Simulation summary

CaPd2Zn2 (space group P4/mbm), indium at the palladium position, 1 out of 12 by PBEsol (remark: doubtful) -> ΔE_sub 1.5 eV
(0 1 0) SnGe4Si surface (space group Cm), H-capped slab of thickness 4.1 Å by r²SCAN -> IP 5.1 eV
SrGeSe3 (space group C2/m), neutral Ge-on-Sr antisite, 30-atom cell, from the pure elements by SevenNet-l3i5 (machine-learned potential) -> defect formation energy 3.9 eV
Ag12Zn3Ga (space group P4/mmm), neutral missing silver atom (site 4 of 5), calculated in a cell of 32 atoms by optPBE-vdW -> density of states within about 0.4 eV of the Fermi energy 0.283 states/eV per atom
Ba2AuGa3Ge4 (space group P-4m2), neutral gold antisite on the gallium site (5-fold site), 40-atom cell, chemical potentials of the pure elements by rev-vdW-DF2 (remark: doubtful: it includes the strain energy of another functional's geometry) -> defect formation energy -0.6 eV
CuAlSeS (space group P-4) by PET-MAD-S 1.6+D3(BJ) (machine-learned potential) -> E_f -0.9 eV atom⁻¹
(1 0 0) EuSnF7 surface (space group P2_1), t_film = 11.8 Å by HSE06 -> magnetization M 0.7 μB/atom
Ba4Ni (space group Fdd2), neutral barium interstitial, calculated in a cell of 30 atoms by r²SCAN -> density of states within about 0.4 eV of the Fermi energy 1.031 states/eV per atom
Bi2O2Se (space group I4/mmm), silver at the bismuth position, 1 out of 10 by PBEsol+D3 (remark: doubtful: it includes the strain energy of another functional's geometry) -> ΔE_sub 3.9 eV
YNb2Al4 (space group I4/mmm), tungsten at the niobium position, 1 out of 8 by PBEsol -> density of states within about 0.4 eV of the Fermi energy 0.542 states/eV per atom
Co2Ni2InSb (space group P-6m2) by HSE06 (remark: not the ground state) -> magnetization M 0.6 μB/atom
ScAg2CoF7 (space group Imma), Ca substituting for Sc, 1 in 4 by HSE06 (remark: not the ground state; doubtful) -> calculated energy gap between occupied and unoccupied states 0.000 eV
CaPt2GeSi (space group P4/nmm), (100) surface, 8.5 Å film by vdW-DF3-opt2 -> density of states within about 0.2 eV of the Fermi energy 0.565 states/eV per atom
α-GeTe (space group R3m), Nb substituting for Ge, 1 in 27 by r²SCAN -> net spin magnetic moment per cell 3 Bohr magnetons, maximum local spin moment 2.069 Bohr magnetons
Ni6SiS2 (space group I4mm), gallium at the silicon position, 1 out of 4 by HSE06 (remark: doubtful: the cells may differ in a second way, such as a distortion that only some of them made, so their differences needn't come from the stated change) -> ΔE_sub 0.2 eV
Ca3NiAl3Si2 (space group P-62m), (10-10) surface, 5.9 Å film by r2SCAN+rVV10 -> work function Φ 3.4 eV
Cs2Tl2Te2S (space group P-1) by r²SCAN -> volume per atom 42 A^3/atom
Sc3Mn2PdGe3 (space group Amm2), (010) surface, 22.5 Å film by r²SCAN (remark: not the ground state) -> density of states within about 0.2 eV of the Fermi energy 0.431 states/eV per atom, spin polarisation in the vicinity of the Fermi level 15.91 %, maximum local spin moment 4.110 Bohr magnetons
Ag2CuPTe4 (space group I-4), cadmium at the silver position (site 2 of 2), 1 out of 8 by HSE06 (remark: doubtful: it includes the strain energy of another functional's geometry) -> ΔE_sub 0.1 eV
(0 0 1) AuAlS2 surface (space group C2/c), t_film = 11.7 Å by PET-MAD-S 1.6 (machine-learned potential) -> specific surface energy 0.4 J/m²
La5AuSn2 (space group Pbam), antimony at the tin position, with 25% antimony by PBEsol -> density of states within about 0.4 eV of the Fermi energy 1.074 states/eV per atom
Au3Ag3Al2 (space group P-62m) by LDA -> density of states within about 0.2 eV of the Fermi energy 0.242 states/eV per atom
CoNi3Al4 (space group Pmmm) by r²SCAN -> unit-cell edge length b 4.056 Å, c 8.128 Å
Mg7Au (space group Fm-3m), lead at the magnesium position (next to 12 Mg), 1 out of 56 by HISS (remark: doubtful) -> density of states within about 0.4 eV of the Fermi energy 0.403 states/eV per atom
PtPdAgGa (space group P4mm), neutral Pt-on-Pd antisite, 32-atom cell, from the pure elements by MS-PBEl (remark: doubtful: it includes the strain energy of another functional's geometry) -> defect formation energy 0.1 eV
akimotoite (MgSiO3) (space group R-3), Mo substituting for Mg, 1 in 8 by r²SCAN -> net spin magnetic moment per cell 2 Bohr magnetons
H2Cd2SO6 (space group C2/c), zinc at the cadmium position, 1 out of 8 by HSE06 (remark: doubtful: it includes the strain energy of another functional's geometry) -> ΔE_sub -0.4 eV
RhCo (space group I4_1/amd) by PET-OMat-S (machine-learned potential) -> G_VRH 111.3 GPa, Hill-averaged Young's modulus 217.8 GPa, elastic constant C11 151.0 GPa, elastic constant C12 32.49 GPa, elastic constant C13 21.49 GPa, elastic constant C33 173.6 GPa
Al2Ti2GeO9 (space group C2/m) by PBEsol -> calculated largest spacing between adjacent energy levels near the Fermi level 2.206 eV, calculated energy gap between occupied and unoccupied states 2.206 eV
La2NiRuO6 (space group P2_1/c) by PBEsol -> E_f -2.2 eV atom⁻¹
ordered CsLiCd0.5Hg0.5Se2 (space group C222) by LDA (remark: doubtful: it includes the strain energy of another functional's geometry) -> E_f -1.0 eV atom⁻¹
(1 1 0) CoNiCu3Al5 surface (space group P4mm), t_film = 8.2 Å by HSE06 -> density of states within about 0.2 eV of the Fermi energy 0.268 states/eV per atom, spin polarisation in the vicinity of the Fermi level -5.96 %, maximum local spin moment 1.677 Bohr magnetons